Computed values

- Ga2MnO4(110) surface (space group No. 12), 8.6 Å film: DFT-PBEsol (remark: not the ground state) calculated energy band gap 0.00 eV
- BeCd3S2Te2 (space group No. 160): DFT-PBEsol arithmetic mean of the Voigt and Reuss shear moduli 17.96 GPa, Hill-averaged Young's modulus 48.44 GPa, single-crystal elastic constant C11 79.06 GPa, single-crystal elastic constant C12 37.93 GPa, single-crystal elastic constant C13 36.82 GPa, single-crystal elastic constant C33 101.2 GPa
- Hf2ZrSn2Se10 (space group P-1), neutral Zr-on-Hf antisite, 30-atom cell, from the pure elements: OFR2 (remark: doubtful: it includes the strain energy of another functional's geometry) formation energy -0.07 eV
- Ca4SeTe3 (space group Cmmm), P substituting for Te (site 2 of 2), 8.33% P: DFT (r2SCAN) a-axis length 8.818 Å, lattice constant b 12.48 Å, c-axis length 4.407 Å, average distance from the dopant site to its 6 nearest neighbors 2.934 Å, volume change per atom -1.788 %
- Pb4CdTe5, (100) film, about 8 Å thick ({322} on the underlying cubic axes), with S for the outermost Te: PBEsol+D3(BJ) ionization potential (IP) 4.59 eV
- ε-GaSe, magnesium-on-selenium substitution (Mg_Se) (site 2 of 2), 1 in 16: optB88-vdW (remark: doubtful: it includes the strain energy of another functional's geometry) substitution energy 2.27 eV
- Mg2S3Se2TeZn4 (space group No. 8): MACE-MPA-0 (machine-learned potential) E_form -0.88 eV atom⁻¹
- C2Hf2NZr (space group No. 164), neutral nitrogen antisite on the carbon site (N_C), 24-atom cell, from the pure elements: MACE-MPA-0 (machine-learned potential) formation energy -1.76 eV
- AgC2Na (space group No. 123): hybrid DFT (HSE06) atomic volume 19.1 Å3/atom
- Cl2INa (space group No. 194): HSEsol calculated energy band gap 2.52 eV
- HfN4NbZr2 (space group No. 123), sodium-on-zirconium substitution (Na_Zr), 1 in 8: optB88-vdW mean density of states in a window of roughly ±0.4 eV centred on EF 0.328 states/eV per atom
- Se3Sn2(10-11) surface (space group No. 167), 5.8 Å film: N12-SX (remark: doubtful: this k-mesh is coarse for a metal) ionization potential (IP) 5.33 eV